DFT results

compound & symmetry & method & lowest optical-branch frequency at the BZ center (negative for an imaginary mode) [cm-1] \\
\hline
Ga$_3$PN$_2$ & Cmc2$_1$, orthorhombic & DFT-HSE06 & 116.3 \\